First-principles data

At the DFT-r2SCAN level, rhombohedral ordered Mg0.5Zn0.5HfRh2 (space group R-3m) shows a bulk modulus B of 185 GPa.
According to r2SCAN+U, triclinic CrBiGeO5 (space group P-1) has a bulk modulus B of 116 GPa.